Simulation summary

| formula | case | functional | remark | result |
|---|---|---|---|---|
| *HCHO → *CH2 + *O on CO*-precovered Ru(0001), 9.8 CO* nm⁻² | in-plane cell area 1.02 nm² | harmonic transition-state theory on RPBE//rev-vdW-DF2 | any barrier to entering the layer is left out | base-10 logarithm of the reaction probability per incident gas molecule at 300 °C, if not blocked by the layer -15.4 |
| bulk solid OsF6 | Pnma molecular crystal, 4 f.u. per primitive cell | rev-vdW-DF2 | this method missed its lab check on differences between like compounds; the crystal's electronic state is unsure; a free molecule's electronic state is unsure | zero-point energy change on sublimation -4.1 kJ mol⁻¹ |
| Br-terminated Si(100)-(2×1) (one Br per dimer atom) | one impact of a neutral 75 eV Ar atom, impinging along the normal, aimed 0.1 Å from the highest Si, with the line 0.77 Å from an Br atom 2.1 Å over the top and 0.10 Å from an Si atom in the top level, surface at 0 K, depths below the host's highest atom (above it negative) | r²SCAN molecular dynamics | the total energy wasn't well conserved; one trajectory, not a mean | kinetic energy of the substrate at t = 335.4 fs 15.95 eV; kinetic energy of the substrate at t = 671.4 fs 8.57 eV |
| (3OH + H2O)/GaN(0001) with one adsorbate on each top-layer Ga | Mo atom (in F6Mo; bonded to 6 F, and to O of the surface) of reacted MoF6 (turned into F6MoO (with O from the slab, on Ga)), adsorbed at an areal density of 0.95/nm² | PBEsol ΔSCF on r²SCAN+rVV10 geometries | its lab check passed, but had no case like this; the slab has an unscreened polarization field; the surface is metastable, as it has a lower form; the slab's own field lowers the top's lines by roughly 0.2 eV against the substrate's; its calibration, in a metal, may not carry over; other products may be lower; less sure, as electrons probably drifted into a level that the hole pulls down; functionals disagree widely; less sure for a transition metal in a compound | BE(Mo 3d5/2) relative to E_vac of the surface prior to adsorption (single-line experimental calibration) 238.62 eV |
| gas-phase dissociative ionization e⁻ + InCl2(NEtMe) → InCl(NEtMe)⁺ (rearranged) + Cl + 2 e⁻ | - | CCSD(T)//ωB97X-D3(BJ) | not checked against measurements | thermodynamic threshold (T = 0 K) 10.70 eV |
| gaseous MgCp(SH) | name: (cyclopentadienyl)(sulfanyl)magnesium | G0W0@ωB97X-D3(BJ)//ωB97X-D3(BJ) | not checked against measurements | binding energy of occupied level 8 counted down from the HOMO, degenerate levels counted once 14.1 eV; binding energy of occupied level 9 counted down from the HOMO, degenerate levels counted once 17.8 eV; binding energy of occupied level 10 counted down from the HOMO, degenerate levels counted once 18.3 eV; binding energy of occupied level 11 counted down from the HOMO, degenerate levels counted once 21.1 eV; binding energy of occupied level 12 counted down from the HOMO, degenerate levels counted once 22.8 eV; binding energy of occupied level 13 counted down from the HOMO, degenerate levels counted once 27.3 eV |
| amorphous InZnO_x (In/Zn = 2/1) | O atom (bonded to 2 In and 2 Zn; 2.95 Å from the defect) at an O vacancy holding two H (charge +2; as one H on metal and a hydroxyl; the missing O was bonded to 4 In; nearest metals In at 1.9 Å, In at 2.4 Å, In at 2.5 Å, In at 2.9 Å and Zn at 3.5 Å) | r2SCAN meta-GGA | not checked against measurements; a learned potential made the glass; without the cell's charged background, about 0.2 eV higher per unit of positive charge; with the core hole its sign may differ | O 1s binding energy shift without final-state effects, relative to the O average in the defect-free film 0.27 eV; defect-induced initial-state shift in the O 1s binding energy of the same atom 0.12 eV |
| reaction HfH(cyclo[CCHCHCHCH])(NH)Cl* → HfH(NH)Cl* + cyclo[CCHCHCHCH]* on Hf/N-terminated HfN(100) | - | optB88-vdW//rev-vdW-DF2 | this method puts whole depositions too far uphill | surface reaction energy ΔE, each adsorbate in its own cell 1.01 eV |